Calculated properties

Crystal & Functional & Remark & Result \\
\hline
cubic TiW (100) [bcc (100)]/orthorhombic Ba$_{5}$Sb$_{4}$ (001) stack & r2SCAN+rVV10 & this method failed a lab check: work of separation & work of separation W$_{sep}$ 1.37 J m⁻² \\
Pt(111) on TeO2(101) (paratellurite structure) & r2SCAN+rVV10 & this method failed a lab check: a work of adhesion's change between two substrates & work of separation W$_{sep}$ 0.92 J m⁻²; work of adhesion (capped at twice the metal surface energy) 0.92 J m⁻²; wetting angle 124 deg \\
orthorhombic disilicon dinitride oxide (110)/trirutile-type magnesium tantalate (101) stack & r2SCAN+rVV10 & - & work of separation W$_{sep}$ 2.33 J m⁻²; minimum distance across the interface d$_{min}$ 1.62 Å; interface dipole potential step ΔV 0.60 eV \\
hexagonal vanadium phosphide (10$\bar{1}$0)/cubic ScPt$_{3}$ (100) stack & r2SCAN+rVV10 & - & work of separation W$_{sep}$ 3.46 J m⁻²; minimum distance across the interface d$_{min}$ 2.31 Å; Φ(VP) − Φ(ScPt$_{3}$) -0.39 eV \\